Calculated properties

| Compound | System | Theory | Remark | Result |
|---|---|---|---|---|
| reaction Ru(hfac)2(CO)2* → Ru(hfac)2(CO)* + CO* on Ru(0001) precovered with 5.0 H per nm² | 1.59 nm² cell, hfac: hexafluoroacetylacetonate | harmonic transition-state theory on rev-vdW-DF2 | this method missed its lab check on clean surfaces' barriers; the search may have missed a lower arrangement of the layer; may be too fast, as any rise to the separated fragments isn't counted | lg(k_fwd/s⁻¹) at 200 °C 10.6; lg(k_fwd/s⁻¹) at 300 °C 11.1; lg(k_fwd/s⁻¹) at 400 °C 11.5 |
| monoclinic ZrO2(010) between TiN(001) electrodes with 5.5 more O per nm² | N atom (bonded to 6 Ti at 2.04 to 2.26 Å; 2.0 Å from the defect's centre; 4.3 Å into the electrode from the electrode's other outer plane) at interstitial H (3.3 Å into the electrode from the electrode's outer plane) in a stack | LAK ΔSCF on r2SCAN geometries | atoms' shifts narrowly missed their lab check; one small model of the interface; a lower structure may be missing | N 1s core-level shift (CLS) referenced to the same atom in the defect-free cell -0.20 eV |
| Mg-Mo co-doped m-HfO2 (P21/c), 6.25 cat% Mg and 6.25 cat% Mo | cell and ions relaxed to zero stress, single Hf28Mg2Mo2O64 SQS cell | DFT-HSE06 | not checked against measurements | pseudocubic short-axis length 5.108 Å; intermediate pseudocubic lattice constant 5.149 Å; max(a_pc, b_pc, c_pc) 5.295 Å |
| amorphous indium gallium oxide with an atomic In:Ga ratio of 1:1 | O atom (bonded to 1 In and 2 Ga; 2.62 Å from the defect) at an O vacancy (charge +2; the missing O was bonded to 1 In and 3 Ga; nearest metals Ga at 2.2 Å, Ga at 2.3 Å, Ga at 2.3 Å, In at 2.7 Å and Ga at 3.0 Å) | DFT-r2SCAN | such values missed their lab check; a learned potential made the glass | ¹⁷O quadrupolar coupling constant C_Q 4.04 MHz; asymmetry parameter η of the electric field gradient tensor 0.22 |